Simulation summary

We ran r²SCAN+rVV10 with HSE06 band edges on the I4/mcm BaTe2(100)/P6_3/mmc MoSe2(0001) heterojunction and found that its ΔEv (BaTe2 relative to MoSe2) is 0.964 eV and its ΔEc (BaTe2 relative to MoSe2) is 0.643 eV.
We ran r²SCAN+rVV10 with HSE06 band edges on the Pm-3m CsBr(110)/Pm-3m BaSnO3(110) heterojunction, lattice match 4 and found that its ΔEv (CsBr relative to BaSnO3) is 0.355 eV and its ΔEc (CsBr relative to BaSnO3) is 3.34 eV.
When the I-42d SiO2(100)/F-43m AlAs(110) heterojunction is calculated with r²SCAN+rVV10 with HSE06 band edges, the ΔEv (SiO2 relative to AlAs) is -3.98 eV and the ΔEc (SiO2 relative to AlAs) is 1.86 eV.
We ran r²SCAN+rVV10 with HSE06 band edges on the I4/mmm La2O2Te(101)/Fd-3m Ge(111) heterojunction and found that its ΔEv (La2O2Te relative to Ge) is 0.00804 eV and its ΔEc (La2O2Te relative to Ge) is 1.95 eV.
We ran r²SCAN+rVV10 with HSE06 band edges on Pca21 ZrO2(100) on P63mc ZnO(10-10), fit 2 and found that its ΔEv (ZrO2 relative to ZnO) is -1.13 eV and its ΔEc (ZrO2 relative to ZnO) is 1.85 eV.
We ran r²SCAN+rVV10 with HSE06 band edges on the Pnnm PtO2(100)/Fd-3m Ge(110) heterojunction and found that its ΔEv (PtO2 relative to Ge) is -1.22 eV and its ΔEc (PtO2 relative to Ge) is 0.223 eV.
When the I-42d CuInSe2(110)/Pm-3m BaSnO3(110) heterojunction is calculated with r²SCAN+rVV10 with HSE06 band edges, the ΔEv (CuInSe2 relative to BaSnO3) is 2.50 eV and the ΔEc (CuInSe2 relative to BaSnO3) is 0.653 eV.
We ran r²SCAN+rVV10 with HSE06 band edges on the Fm-3m Cs2PtCl6(111)/Fm-3m PbF2(111) heterojunction and found that its ΔEv (Cs2PtCl6 relative to PbF2) is -0.176 eV and its ΔEc (Cs2PtCl6 relative to PbF2) is -2.45 eV.
We ran r²SCAN+rVV10 with HSE06 band edges on C2/m BiSe2(10-1) on P-3m1 ThCu2P2(0001) and found that its ΔEv (BiSe2 relative to ThCu2P2) is -0.687 eV and its ΔEc (BiSe2 relative to ThCu2P2) is -0.0922 eV.
When the P6_3/mmc InGaO3(11-20)/Pnma CaZrO3(010) heterojunction is calculated with r²SCAN+rVV10 with HSE06 band edges, the ΔEv (InGaO3 relative to CaZrO3) is 0.523 eV and the ΔEc (InGaO3 relative to CaZrO3) is -1.81 eV.
We ran r²SCAN+rVV10 with HSE06 band edges on the Cm InGa3N4(010) [wurtzite (11-20)]/Fd-3m Si(100) heterojunction and found that its ΔEv (InGa3N4 relative to Si) is -1.77 eV and its ΔEc (InGa3N4 relative to Si) is -0.700 eV.
We ran r²SCAN+rVV10 with HSE06 band edges on the P-4m2 InGaAs2(100) [zincblende (110)]/Fddd Ag2SeO4(011) heterojunction and found that its ΔEv (InGaAs2 relative to Ag2SeO4) is 1.74 eV and its ΔEc (InGaAs2 relative to Ag2SeO4) is 0.267 eV.
When Cmce KO(010) on P42/mnm SnO2(110), fit 2 is calculated with r²SCAN+rVV10 with HSE06 band edges, the ΔEv (KO relative to SnO2) is 2.55 eV and the ΔEc (KO relative to SnO2) is 3.93 eV.
We ran r²SCAN+rVV10 with HSE06 band edges on the P6_3/mmc MoTe2(0001)/F-43m SiC(110) heterojunction, lattice match 3 and found that its ΔEv (MoTe2 relative to SiC) is 0.901 eV and its ΔEc (MoTe2 relative to SiC) is -0.114 eV.
We ran r²SCAN+rVV10 with HSE06 band edges on the Fm-3m SrO(100)/Fm-3m SrTe(100) heterojunction and found that its ΔEv (SrO relative to SrTe) is -1.53 eV and its ΔEc (SrO relative to SrTe) is 1.05 eV.
We ran r²SCAN+rVV10 with HSE06 band edges on the Cmcm MgTi2O5(001)/Cmc2_1 Gd3GaO6(110) heterojunction (remark: 4f levels left out) and found that its ΔEv (MgTi2O5 relative to Gd3GaO6) is -0.611 eV and its ΔEc (MgTi2O5 relative to Gd3GaO6) is -1.49 eV.